| crystal | space group | method | remark | energy relative to the composition-weighted average of MnCoNi4 and MnFeNi4 in their Pmmm forms [meV atom⁻¹] |
|---|---|---|---|---|
| Mn2FeCoNi8 | Fmmm | AM05 | not the ground state; doubtful: it includes the strain energy of another functional's geometry | -6.229 |